Computed values

We ran r2SCAN+rVV10//rev-vdW-DF2 on C2H4* → CH2CH* + H* on the Si-terminated CoSi2(111) surface (remark: the same calculation in rev-vdW-DF2 missed its lab check) and found that its activation energy (E_a) relative to the adsorbed reactant state is 0.92 eV and its E_a,app (from the gas-phase reactant) is -0.17 eV.
When H transfer from adsorbed SiH4 to the Ni/Si-terminated NiSi(010) surface (unit cell with b < a < c) to give SiH3* and H* is calculated with rev-vdW-DF2 (remark: this method missed its lab check), the activation energy (E_a) relative to the adsorbed reactant state is 0.13 eV and the E_a,app (from the gas-phase reactant) is -0.67 eV.
We ran RPBE//rev-vdW-DF2 on SiH3 adsorbed on Rh(111) precovered with 1.3 acac per nm² (1.57 nm² cell, acac: acetylacetonate) (remark: the same calculation in rev-vdW-DF2 missed its lab check on clean surfaces; a bond is so stretched that an adsorbate may be little more than its pieces; an adsorbed state may be short-lived) and found that its formation energy relative to SiH4(g) and H2(g) is -1.50 eV.
When a C atom (bonded to 3 H and N; one of 8 alike) of intact adsorbed Hf(NMe2)4 on bare, unpassivated (110) NiAl (θ = 1.08 nm⁻²) is calculated with RPBE ΔSCF on r2SCAN+rVV10 geometries (remark: not checked against measurements), the C 1s CLS (reference: C bonded to 3 H and N in gaseous Hf(NMe2)4, adsorbate-free surface WF added) is -0.82 eV.
We ran HSE06 on r2SCAN geometries on an H atom (neighbours Zn at 1.72 Å (which has 3 O), In at 1.82 Å (4 O); nearest O at 2.47 and 2.65 Å) at interstitial H (charge -1; as H on metal; nearest metals Zn at 1.7 Å, In at 1.8 Å, Zn at 3.0 Å, In at 3.2 Å and In at 3.3 Å) in non-crystalline In-Zn oxide of metal composition In:Zn = 2:1 (remark: such values missed their lab check, which had only other elements; a learned potential made the glass; usually not the lowest form at this charge) and found that its ²H QCC (C_Q) is 0.078 MHz and its asymmetry parameter of the nuclear quadrupole interaction is 0.20.
We ran DFT (r2SCAN) on Zr3Al2 in P42/mnm (r2SCAN structure) and found that its ⟨v_F⟩ is 2.48 ×10⁵ m/s.
When tetrakis(dimethylamido)hafnium adsorbed on a full inhibitor layer of butylamine (bound by BuNH2 → C4H10N* + ½ H2; 6.1 per nm²) on clean (111) facet of Cu (cell footprint 1.48 nm²) is calculated with rev-vdW-DF2//r2SCAN+rVV10 (remark: not checked against measurements), the molecular ΔE_ads (negative for binding) is -0.41 eV.
We ran scalar-relativistic LDA on an isolated system of one neutral oxygen atom and one neutral titanium atom (lowest electronic state found, unrestricted calculation) (remark: unlike r2SCAN's) and found that its number of unpaired electrons (n_α − n_β) at r = 0.45 Å is 0.00.
When a vacant aluminum site in corundum (Al2O3) (charge -1, spin 1, about C1 symmetry, nucleus: Al with 6 O at 1.76 to 2.08 Å, 1.94 Å from the atom with the most spin, mean of 2 alike) is calculated with PBEsol on HSE06 geometries (remark: the isotropic part lacks core polarization), the a_iso(²⁷Al) is -7.43 MHz and the ²⁷Al anisotropic hyperfine constant b (A∥ = a + 2b) is 0.44 MHz.
We ran transition-state theory on r2SCAN+rVV10 on the reaction O-H* + Ru(EtCp)2 → O-Ru(EtCp)* + EtCpH (Ru(EtCp)2 = bis(ethylcyclopentadienyl)ruthenium) at a full inhibitor layer of bis(dimethylamino)dimethylsilane (bound by SiMe2(NMe2)2 + H* → SiC4H12N* + C2H7N; 2.1 per nm²), less one molecule per cell, on OH-terminated amorphous SiO2 (4.1 OH nm⁻²) (cell footprint 1.45 nm², gas pressure set to 10 Pa) (remark: not checked against measurements; one patch of a glass that a learned potential made; the reference layer relaxed to a lower form; the slab has a lower form; with estimated vibrations) and found that its log10(r_net / s⁻¹) per site at 150 °C, competing reactions neglected is -23.7, its log10(r_net / s⁻¹) per site at 250 °C, competing reactions neglected is -19.1 and its log10(r_net / s⁻¹) per site at 350 °C, competing reactions neglected is -15.8.
We ran ωB97M-V//ωB97X-D3(BJ) on I atom loss from gas-phase SiI2⁻ to give SiI⁻ (remark: not checked against measurements) and found that its ΔE_diss(0 K) is 3.11 eV.
We ran DFT (r2SCAN) on Ca-substituted polar orthorhombic HfO2 with Ca on 3.12% of cation sites and 1.56% of the O sites vacant to compensate it ((001) epitaxial film, biaxial strain of +1%, alloy modelled by one Hf31CaO63 SQS, spatially uniform switching via a tetragonal structure) (remark: not checked against measurements; the tetragonal structure is no minimum here, so the path may pass by others) and found that its polarisation switching barrier is 67.5 meV per formula unit, its ΔE(reversed − initial), same dopant site occupancy is 14.1 meV per formula unit and its c-axis spontaneous polarization, half the polarization change on switching is 44.4 μC/cm².